Computed values

Si$_{52}$N$_{56}$H$_{16}$ supercell representing Si-rich amorphous SiN:H with 13 at% H, reaction Si-N + H2 → Si-H + H-N of one molecule with one Si-N bond, scission of a representative 1.75 Å bond, with 4 N around the attacked silicon and 3 Si around the leaving nitrogen, whose other bonds lie 125° and 127° from it | r2SCAN on r2SCAN+rVV10 geometries (remark: barely checked against measurements; the glass is a bond-switching model; other bonds change too; probably about 0.2 eV too low, to judge by coupled cluster on molecules; the highest of 2 saddles; a higher saddle may lie on the way) | transition-state energy (relative to the free gas and the empty glass) 2.74 eV | activation barrier (from the molecule's lowest state beside the bond) 2.77 eV
amorphous In-Ga-Zn-O (In:Ga:Zn = 2:2:1), H atom (of a hydroxyl; nearest O at 0.990 and 1.69 Å; its O has Ga at 1.97 Å (which has 5 O), Ga at 1.99 Å (5 O), Zn at 2.37 Å (5 O)) at interstitial H (charge +1; as a hydroxyl; nearest metals Ga at 2.3 Å, Ga at 2.5 Å, Ga at 2.5 Å, In at 2.6 Å and Zn at 3.0 Å) | LAK on r2SCAN geometries (remark: such values missed their lab check, which had only other elements; a learned potential made the glass) | quadrupole coupling C_Q of ²H 0.210 MHz | field-gradient asymmetry η 0.04